DFT results

Calculations on Zr3TiTa2Ge4 (space group No. 38) with AM05 (remark: doubtful: it includes the strain energy of another functional's geometry) yield a ΔEf of -0.75 eV per atom.

With DFT (r2SCAN), we obtain for the Fe4CoPd2Ni(110) surface (space group No. 99) (film thickness 7.5 Å) a magnetic moment of 1.95 Bohr magnetons per atom.

Calculations on a neutral Pd vacancy in Ti6PdBi (space group Pm-3) (32-atom cell) with DFT (r2SCAN) yield a DOS within ~0.4 eV of EF of 1.146 states/eV per atom.

With hybrid DFT (HSE06), we obtain for the Cd3ZnS3Te(010) surface (space group No. 8) (film thickness 4.1 Å) an E_vac − E_CBM of 3.19 eV.